Computed values

When HfZr5N6 (space group P2/m) (+1.2% biaxial strain in the (001) plane) is calculated with PET-OMat-S (machine-learned potential), the ΔE vs. the undeformed cell is 4.088 meV atom⁻¹ and the direction-averaged in-plane stress σ_ip (positive for tension) is 4.534 GPa.
We ran PET-OMAD-S (machine-learned potential) on La₂Zr₂O₇ (space group Fd-3m) (-0.8% axial strain in the [001] direction) and found that its ΔE vs. the undeformed cell is 0.384 meV atom⁻¹ and its uniaxial tensile stress (negative in compression) is -1.087 GPa.
When Mg₂Zn₃O₅ (space group C2/m) ([010], [100] shear strain component = +3%) is calculated with DFT (PBE), the ΔE vs. the undeformed cell is 2.878 meV atom⁻¹ and the tangential stress is 3.092 GPa.
When NaMgP (space group P63mc) (+0.75% biaxial strain in the (0001) plane) is calculated with DFT (PBEsol), the ΔE vs. the undeformed cell is 1.044 meV atom⁻¹ and the direction-averaged in-plane stress σ_ip (positive for tension) is 0.884 GPa.
When Ni₆BSi₂ (space group P-62m) ((0001)-plane biaxial strain: +0.5%) is calculated with SevenNet-0 (machine-learned potential), the ΔE vs. the undeformed cell is 0.193 meV atom⁻¹ and the direction-averaged in-plane stress σ_ip (positive for tension) is 0.605 GPa.
When TiSiO₄ (space group C2) ((001)-plane biaxial strain: +1.5%) is calculated with DFT (PBEsol), the ΔE vs. the undeformed cell is 4.304 meV atom⁻¹ and the direction-averaged in-plane stress σ_ip (positive for tension) is 2.398 GPa.
We ran DFT (PBE) on Sr₂TiSnO₆ (space group P4/mmm) ([110], [001] shear strain component = +6.75%) and found that its ΔE vs. the undeformed cell is 17.19 meV atom⁻¹ and its tangential stress is 6.263 GPa.
When KTaO3 (space group Pm-3m) (-1.5% uniaxial strain along [111]) is calculated with rVV10, the ΔE vs. the undeformed cell is 2.406 meV atom⁻¹ and the uniaxial tensile stress (negative in compression) is -3.826 GPa.